r2SCAN+rVV10 gives the band of the rock of CH3 bonded to Si (the highest in wavenumber of 3 such; 3 modes per cell) at the reacting site before the step O-SiMe3* + MgCp2 → O-Mg(C5H5)* + Si(C5H5)Me3 (earlier: SiMe3(NMe2) binds at O-H and loses NMe2 as HNMe2) on α-cristobalite SiO$_2$(101) with a single-silanol density of 4.9 nm⁻² (cell area 1.6 nm²) a participation of the named motion in the band of 69 %.
transition-state theory on RPBE//r2SCAN+rVV10 gives the ligand transfer F* + SiCl(CH3)3 → Cl* + SiF(CH3)3, which hands Cl to a top Hf atom (originally bonded to 5 F and 3 O) on fluorinated (-111) facet of m-HfO$_2$ carrying 18.3 F per square nanometre (1.31 nm² surface cell) (remark: r2SCAN+rVV10 missed its lab check on barriers; a lower path may exist; a surface atom is also pulled from its site; the starting site has a lower form; the surface is metastable, as it has a lower form) a lg(r/s⁻¹) per free surface site at 150 °C, starting from the gas at a pressure of 1 Torr of -26.3, a lg(r/s⁻¹) per free surface site at 250 °C, starting from the gas at a pressure of 1 Torr of -21.3 and a lg(r/s⁻¹) per free surface site at 350 °C, starting from the gas at a pressure of 1 Torr of -17.9.